Calculated properties

[r2SCAN] F segregated to the Σ75 (3 -4 0)/(2 -11 10) asymmetric grain boundary (52.2°) in fcc Cu, lowest-energy decoration found, 8.34 solute atoms per nm² (remark: not checked against measurements; the solute changed the boundary's structure): Ē_seg per solute atom from the most stable bulk Cu site, negative if bound = -1.61 eV